## P63/mmc Pt2B(10-10) on Cm ScAl3N4(010) [wurtzite (11-20)]
r2SCAN+rVV10 results
remark: this method failed a lab check: work of separation
work of interfacial separation: 3.18 J/m^2

## BaO(100) with a GeSe(001) overlayer, fit 2
r2SCAN+rVV10 results
work of interfacial separation: 0.421 J/m^2
minimum interfacial distance: 1.79 Å
interfacial dipole shift: 1.81 eV

## R-3m SrCN2(01-12) on C2/m Ga2O3(100)
r2SCAN+rVV10 results
work of interfacial separation: 0.887 J/m^2
minimum interfacial distance: 2.08 Å
interfacial dipole shift: -1.78 eV

## HfS2(0001) with a BeP2(11-1) overlayer
r2SCAN+rVV10 results
work of interfacial separation: 0.301 J/m^2
minimum interfacial distance: 2.24 Å
interfacial dipole shift: -0.435 eV

## TiAlN2(001) [rock salt (100)] with a PtGe2(010) overlayer
r2SCAN+rVV10 results
work of interfacial separation: 1.97 J/m^2
minimum interfacial distance: 2.71 Å
work function difference (PtGe2 minus TiAlN2): 3.04 eV

## P2/c InTaO4(010) on R-3 NiTiO3(10-11)
r2SCAN+rVV10 results
work of interfacial separation: 1.27 J/m^2
minimum interfacial distance: 2.04 Å
interfacial dipole shift: -0.113 eV

## Ti5Te4(100) with a PtSn2(110) overlayer
r2SCAN+rVV10 results
work of interfacial separation: 0.419 J/m^2
minimum interfacial distance: 2.75 Å
work function difference (PtSn2 minus Ti5Te4): 0.646 eV

## Im-3m Nb(111) on P63/mmc SrIn2P2(0001)
r2SCAN+rVV10 results
remark: this method failed a lab check: work of separation
work of interfacial separation: 2.46 J/m^2

## TaO2(100) with a Fe3O4(111) overlayer
r2SCAN+rVV10 results
work of interfacial separation: 2.07 J/m^2
minimum interfacial distance: 1.82 Å
work function difference (Fe3O4 minus TaO2): 0.233 eV

## Si(110) with an AgCl(100) overlayer, fit 4
r2SCAN+rVV10 results
work of interfacial separation: 1.30 J/m^2
minimum interfacial distance: 2.17 Å
interfacial dipole shift: -0.289 eV

## Cmcm HfGe2(010) on Fm-3m Cu(110), fit 2
r2SCAN+rVV10 results
work of interfacial separation: 3.26 J/m^2
minimum interfacial distance: 2.46 Å
work function difference (HfGe2 minus Cu): -0.672 eV

## Se(10-10) with a SrCuAs(0001) overlayer
r2SCAN+rVV10 results
work of interfacial separation: 1.44 J/m^2
minimum interfacial distance: 2.42 Å
interfacial dipole shift: -3.48 eV

## AgGaSe2(101) with a PtIn2(110) overlayer
r2SCAN+rVV10 results
remark: this method failed a lab check: work of separation
work of interfacial separation: 0.986 J/m^2

## Pmn21 AgCd2GaS4(110) on P63mc ZnO(0001)A, fit 2
r2SCAN+rVV10 results
work of interfacial separation: 1.29 J/m^2
minimum interfacial distance: 2.24 Å
interfacial dipole shift: 1.34 eV

## P63/mmc V2AlC(0001) on Pn-3m Cu2O(111)
r2SCAN+rVV10 results
remark: this method failed a lab check: work of separation
work of interfacial separation: 4.57 J/m^2

## monoclinic MoTe2(001) with a LaPb3(110) overlayer
r2SCAN+rVV10 results
work of interfacial separation: 0.867 J/m^2
minimum interfacial distance: 3.16 Å
work function difference (LaPb3 minus MoTe2): -1.50 eV